Simulation summary

crystal, system, functional, remark, result
amorphous SiO2 with a surface F coverage of 4.1 nm⁻², "etch step (*O)SiF3 + FNO(g) → *ONO + SiF4(g) (FNO breaking the last Si-O back bond; once the site has reacted with 2 HF), at the Si that starts bonded to F at 1.56, F at 1.57, F at 1.57 and O at 1.60 Å, whose 1.60 Å bond breaks, 1.45 nm² cell", transition-state theory on HSE06-D3(BJ)//r2SCAN+rVV10 with a ωB97M-V cluster correction, "r2SCAN+rVV10 missed its lab check on barriers; a lower path may exist; one patch of a glass that a learned potential made; one site of one small amorphous model; the products lie above the transition state; the surface is metastable, as it has a lower form", log10 of the reaction rate per free site in s⁻¹ from the gas phase at 1 Torr and 25 °C -6.4; log10 of the reaction rate per free site in s⁻¹ from the gas phase at 1 Torr and 250 °C -3.6; log10 of the reaction rate per free site in s⁻¹ from the gas phase at 1 Torr and 600 °C -1.8; log10(k/s⁻¹) for barrier crossing from the adsorbed state at 25 °C -0.9; log10(k/s⁻¹) for barrier crossing from the adsorbed state at 250 °C 3.9; log10(k/s⁻¹) for barrier crossing from the adsorbed state at 600 °C 6.5
(110) surface of silicon with every outermost atom terminated by a single fluorine atom, "etch step (*Si)(*SiF)SiF2 + HCl(g) → (*Si)SiClF2 + *SiHF (HCl breaking the Si-Si chain bond; once the site has reacted with 1 F2), 1.25 nm² cell", transition-state theory on HSE06-D3(BJ)//r2SCAN+rVV10, r2SCAN+rVV10 missed its lab check on barriers, log10 of the reaction rate per free site in s⁻¹ from the gas phase at 1 Torr and 25 °C -23.2; log10 of the reaction rate per free site in s⁻¹ from the gas phase at 1 Torr and 250 °C -12.1; log10 of the reaction rate per free site in s⁻¹ from the gas phase at 1 Torr and 600 °C -6.1; log10(k/s⁻¹) for barrier crossing from the adsorbed state at 25 °C -17.1; log10(k/s⁻¹) for barrier crossing from the adsorbed state at 250 °C -4.8
"bare Ge(111), with adatoms and rest atoms (2×2)", "etch step CH2F2(g) → CH2F (on 1 Ge) + F (on 1 Ge) (CH2F2 breaking its C-F bond), 1.66 nm² cell", transition-state theory on r2SCAN+rVV10, not checked against measurements, log10 of the reaction rate per free site in s⁻¹ from the gas phase at 1 Torr and 25 °C -15.0; log10 of the reaction rate per free site in s⁻¹ from the gas phase at 1 Torr and 250 °C -7.8; log10 of the reaction rate per free site in s⁻¹ from the gas phase at 1 Torr and 600 °C -3.7; log10(k/s⁻¹) for barrier crossing from the adsorbed state at 25 °C -8.1; log10(k/s⁻¹) for barrier crossing from the adsorbed state at 250 °C 0.1